Computed values

Crystal	Symmetry	System	Theory	Result	lab value
Hf2Si2SbAs(001) surface	#51	slab: large	RPBE	RPBE ΔE_ads(*H) -0.02 eV; RPBE Ead(OH) 0.46 eV; relative adsorption energy Ead(H) − Ead(OH) at the RPBE level -0.48 eV	-
CaCo2Si2	I4/mmm	(001) surface, no spin	r2SCAN	WF 1.93 eV	-
orthorhombic Mn2B(113) surface	#70	-	r2SCAN	E_surf 2.67 J/m2	-
SrCaOBrCl	#12	-	r2SCAN	mean atomic volume 24.5 Å^3/atom	-
TlCo3S5	C2/m	-	HSE06	calculated energy band gap 0.79 eV	-
zinc-blende CdTe	F-43m	-	r2SCAN	incompressibility 40 GPa	bulk modulus 42 GPa (zincblende)
CuInSi2P4(121) surface	#82	-	r2SCAN	E_surf 1.00 J/m2	-
CuSc7Zr4N12	#166	-	r2SCAN	net spin moment 0.00 μB per atom	-